First-principles data

With r2SCAN+rVV10, we obtain for a Se vacancy with added H near the interface of amorphous HfO2 on monolayer WSe2 (1.6 Å into the monolayer WSe2 from interface 1) (remark: one site in one model; one charge is only metastable; the same calculation in HSE06 missed its lab check) a transition level above valence band of monolayer WSe2 (-1/-2) of 1.58 eV and a transition level above valence band of monolayer WSe2 (-2/-3) of 1.98 eV. Calculations on a dangling O bond (O bonded to only one Al) near the amorphous Al2O3/single-layer WSe2 interface (at a depth of 1.0 Å in amorphous Al2O3 from interface 2) with HISS (remark: one site in one model; one charge is only metastable; not converged with the cell's size; the same calculation in HSE06 missed its lab check) yield a transition level above valence band of monolayer WSe2 (+1/0) of -0.04 eV.